DFT results

Within r2SCAN+rVV10, NaSrScZrZn6 (R3m) is found to have a mean atomic volume of 22.1 Å3/atom.